* a-In-Ga-O (cation ratio In:Ga = 1:5), O atom (of a hydroxyl; neighbours Ga at 1.97 Å (which has 6 O), In at 2.21 Å (5 O), In at 2.63 Å (5 O); H at 0.992 Å; 0.99 Å from the defect) at interstitial H (charge -1; as a hydroxyl; nearest metals Ga at 2.4 Å, Ga at 2.4 Å, In at 2.5 Å, In at 2.6 Å and Ga at 3.0 Å): r2SCAN (remark: such values missed their lab check; a learned potential made the glass; metals trap two of the electrons, and in HSE06 such forms are almost never as stable as charge +1) ¹⁷O quadrupole coupling constant (C_Q) -3.97 MHz, quadrupole asymmetry parameter η 0.48
* Si(110), with one F on each top Si atom, etch step (*Si)(*SiF)2SiF + HF(g) → (*SiF)2SiF2 + *SiH (HF breaking the Si-Si back bond), 1.25 nm² cell: HSE06-D3(BJ)//r2SCAN+rVV10 with a CCSD(T) cluster correction (remark: not checked against measurements) E$_{ads}$ of the reactant (negative if bound) -0.16 eV, ΔE (separated reactants → product) -0.73 eV
* α-cristobalite SiO2(101) with 4.9 single silanols per nm², surface O atom (bonded to H and Si, and to Ta of the adsorbate; level with the adsorbate-free surface's top heavy atom) beside the adsorbed product of the step O-TaCl4* + SiH4 → O-TaHCl3* + SiH3Cl (earlier: TaCl5 binds at O-H and loses Cl as HCl), coverage 0.61 per nm²: r2SCAN+rVV10 (remark: the product may have lower forms) O-H bond distance 0.97 Å, O-Si bond distance 1.66 Å, d(O–Ta_ads) 2.39 Å
* zinc oxide, Mo at an interstitial site (Mo$_{\mathrm{i}}$), at the chemical-potential limit giving the lowest formation energy, Δμ(Mo) = -0.07 eV (elemental reference): r2SCAN with HSE06 band edges (remark: a lower state may be missing; not checked against measurements) E$_{form}$ at the VBM (q = +2) 0.62 eV
* amorphous phase of In-Ga-Zn-O with 1:3:2 cation stoichiometry, Zn atom (bonded to 4 O; to 5 O without the defect; 2.65 Å from the defect) at an O vacancy holding two H (charge +2; as one H on metal and a hydroxyl; the missing O was bonded to 2 In, 1 Ga and 1 Zn; nearest metals Ga at 1.7 Å, In at 2.2 Å, Zn at 2.6 Å, In at 2.7 Å and Ga at 3.7 Å): r2SCAN (remark: not checked against measurements; a learned potential made the glass; without the cell's charged background, about 0.2 eV higher per unit of positive charge; with the core hole its sign may differ) initial-state zinc 1s core-electron binding energy minus its mean value in the film without defects 0.20 eV, initial-state ΔBE(Zn 1s) vs. the same atom without the defect 0.24 eV
* a 5-layer stack of MoS2 in AbA BcB CaC AbA CaC stacking, sites lettered from the bottom, anions in capitals: LDA (remark: not checked against measurements) vdW gap d$_{vdW}$ between layers 1 and 2 from the bottom (atomic plane to atomic plane) 2.889 Å, vdW gap d$_{vdW}$ between layers 2 and 3 from the bottom (atomic plane to atomic plane) 2.898 Å, vdW gap d$_{vdW}$ between layers 3 and 4 from the bottom (atomic plane to atomic plane) 2.898 Å, vdW gap d$_{vdW}$ between layers 4 and 5 from the bottom (atomic plane to atomic plane) 2.889 Å
* an isolated pair of neutral F and Pb atoms, lowest electronic state found, head-on collision, by centre-of-mass energy: scalar-relativistic Hartree-Fock (remark: not checked against measurements) closest-approach distance at 300 eV 0.747 Å, closest-approach distance at 1000 eV 0.525 Å, closest-approach distance at 3000 eV 0.3553 Å
* non-crystalline Ga$_{2}$O$_{3}$, O atom (bonded to 3 Ga; 2.69 Å from the defect) at interstitial H (charge -1; as a hydroxyl; nearest metals Ga at 2.4 Å, Ga at 2.4 Å, Ga at 2.8 Å, Ga at 3.0 Å and Ga at 3.3 Å): HSE06 on r2SCAN geometries (remark: such values missed their lab check; a learned potential made the glass; metals trap two of the electrons, and in HSE06 such forms are almost never as stable as charge +1; includes a lasting rearrangement of the glass) ¹⁷O quadrupole coupling constant (C_Q) 5.88 MHz
* nickel disilicide, close-packed ledge of type A, with a fourfold microfacet, on (111)-oriented surfaces, CaF2 type, unreconstructed, intact Si-Ni-Si terrace layer, step height 1 layer, vicinal plane (335), terrace width 12.1 Å, 3rd lowest-energy edge (PBEsol, midpoint μ), min. CN = 4 at Ni, ΔN_Si = −1 per period vs. bulk + terraces: PBEsol (remark: rough, as it depends on the slab's thickness; such dipoles came out smaller than the few measured ones) step dipole moment per repeat unit (positive when it reduces the work function) 0.067 D
* hydroxylated α-Al2O3(0001), with 15.3 bridging OH per nm², surface O atom (bonded to H and 2 Al, and to Al of the adsorbate; level with the adsorbate-free surface's top heavy atom; one of 2 alike) beside the adsorbed product of the step O-H* + AlMe2Cl → O-AlMeCl* + CH4, coverage 0.73 per nm²: PBEsol ΔSCF on r2SCAN+rVV10 geometries (remark: its lab check passed, but had no case like this; the product may have lower forms) O 1s core-level binding energy (CLBE, from the surface's pre-adsorption vacuum level, aligned to one measured peak) 536.44 eV, ΔBE(O 1s) vs. the substrate peak 2.10 eV
* polar orthorhombic (Pca21) ZrO2 with Y on 6.25% of the cation sites and compensating vacancies on 1.56% of the O sites, (111) film at +1% biaxial strain, one quasi-random Zr30Y2O63 cell, uniform polarization reversal through the tetragonal structure: HSE06 on r2SCAN+rVV10 geometries calculated bandgap energy (at the transition state) 5.15 eV
* adsorbed cyclo[CCCHCHCH] on the Al-terminated Al$_{3}$Ti(110) surface: rev-vdW-DF2 (remark: this method missed its lab check) formation energy w.r.t. CH$_{4}$(g) + H$_{2}$(g) 5.84 eV